Simulation summary

HSE06 predicts that a vacancy of C next to a vacancy of Si in 4H-SiC (P63mc) (4H polytype, charge -3, spin 1/2, on the hexagonal site of C and the quasi-cubic site of Si, about Cs symmetry, nucleus: Si with 4 C at 1.87 to 1.89 Å, 3.03 Å from the atom with the most spin) (remark: the isotropic part lacks core polarization) has an isotropic ²⁹Si hyperfine coupling a of -24.0 MHz and an axial ²⁹Si hyperfine coupling b (A∥ = a + 2b) of -1.92 MHz. PBEsol on HSE06 geometries gives an O monovacancy in sinoite (disilicon dinitride oxide) (charge -1, spin 1/2, about C1 symmetry, nucleus: Si with 1 O at 1.64 Å and 3 N at 1.72 to 1.74 Å, 3.18 Å from the atom with the most spin) (remark: the isotropic part lacks core polarization) an isotropic ²⁹Si hyperfine coupling a of -69.8 MHz and an axial ²⁹Si hyperfine coupling b (A∥ = a + 2b) of -2.15 MHz. DD-PBE0 on HSE06 geometries predicts that the vacancy–F complex (V_Si–F_i) in diamond cubic silicon (Fd-3m) (charge 0, spin 1/2, about Cs symmetry, nucleus: Si with 3 Si at 2.32 to 2.33 Å, with the most spin) (remark: the isotropic part lacks core polarization) has an isotropic ²⁹Si hyperfine coupling a of -241 MHz and an axial ²⁹Si hyperfine coupling b (A∥ = a + 2b) of -57.4 MHz. PBEsol on HSE06 geometries predicts that the N–P complex (N_O–P_Si) in low quartz (silica) (charge +1, spin 1/2, about C1 symmetry, nucleus: Si with 3 O at 1.60 Å and 1 N at 1.75 Å, 1.75 Å from the atom with the most spin) (remark: the isotropic part lacks core polarization) has an isotropic ²⁹Si hyperfine coupling a of 27.9 MHz and an axial ²⁹Si hyperfine coupling b (A∥ = a + 2b) of -0.22 MHz. HSE06 predicts that Ti on Si's site next to a vacancy of N in beta-Si3N4 (P63/m) (charge -3, spin 1, on the N site with 3 Si at a mean 1.74 Å, about Cs symmetry, nucleus: Si with 4 N at 1.67 to 1.77 Å, 2.95 Å from the atom with the most spin, mean of 2 alike) (remark: the ground state is unsure; the isotropic part lacks core polarization) has an isotropic ²⁹Si hyperfine coupling a of -9.07 MHz and an axial ²⁹Si hyperfine coupling b (A∥ = a + 2b) of 0.54 MHz.